Calculated properties

r²SCAN run on Y3GaAl3 (No. 44) finished: E_form = -0.55 eV atom⁻¹
r2SCAN+U run on TiV3Sb2(PO4)6 (No. 1) finished: E_form = -2.42 eV atom⁻¹